First-principles data

Task: estimate the DFT (PBEsol) result for Z-phase TaCrN [P4/nmm] (-0.5% biaxial strain in the (100) plane).
Answer: near-Fermi-level density of states (DOS, window half-width ≈ 0.2 eV) 0.344 states/eV per atom, energy relative to the unstrained structure 0.930 meV/atom and mean in-plane stress (negative in compression) -2.864 GPa

Task: estimate the DD-RSH-CAM result for ZnCd3S3Se [R3m, no. 160].
Answer: calculated minimum direct band gap 2.619 eV

Q: What does DFT (PBEsol) give for Cr7Ge [Pm-3] (+1% biaxial strain in the (001) plane)?
A: The mean atomic volume is 12 A^3/atom.

Task: estimate the rVV10 result for TiAs2O6Cl2 [P-3] (remark: without LO-TO splitting).
Answer: ω_max(Γ) 870 1/cm